NbAl8 (space group I4/mmm) by PBEsol => lowest optical phonon at the zone centre (negative if imaginary) 118.3 cm⁻¹
In5NiYb (space group P4/mmm) by MACE-MPA-0 (machine-learned potential) => lowest optical phonon at the zone centre (negative if imaginary) 59.15 cm⁻¹
hexagonal La2O2S (space group P-3m1), +4.5% biaxial strain in the (0001) plane by MACE-MPA-0 (machine-learned potential) => lowest optical phonon at the zone centre (negative if imaginary) 81.94 cm⁻¹
Co2Ag3Cu3 (space group Amm2) by MACE-MPA-0 (machine-learned potential) => lowest optical phonon at the zone centre (negative if imaginary) 70.86 cm⁻¹
CuAuPd6 (space group P4/mmm) by HSE06 => lowest optical phonon at the zone centre (negative if imaginary) 92.13 cm⁻¹
Co5Nb3Ti2 (space group P4/mmm) by PBEsol => lowest optical phonon at the zone centre (negative if imaginary) 60.72 cm⁻¹
C6H8FNS2 (space group P41) by rVV10 => lowest optical phonon at the zone centre (negative if imaginary) 37.95 cm⁻¹
Cd3In4 (space group R-3m) by PET-OMat-S (machine-learned potential) (remark: doubtful: it relaxed to a cell whose proportions differ from the given one's by over 8%) => lowest optical phonon at the zone centre (negative if imaginary) 29.84 cm⁻¹
WTiTa2O8 (space group Cm) by PET-OMat-S (machine-learned potential) => lowest optical phonon at the zone centre (negative if imaginary) 76.90 cm⁻¹
Au9ZnGa2 (space group P4/mmm) by PET-OMat-S (machine-learned potential) => lowest optical phonon at the zone centre (negative if imaginary) 15.23 cm⁻¹
La3Cu2O7 (space group I4/mmm) by CHGNet 0.3.0 (machine-learned potential) => lowest optical phonon at the zone centre (negative if imaginary) -53.52 cm⁻¹
TaPb2O4 (space group I4/mmm) by MACE-MPA-0 (machine-learned potential) => lowest optical phonon at the zone centre (negative if imaginary) -77.86 cm⁻¹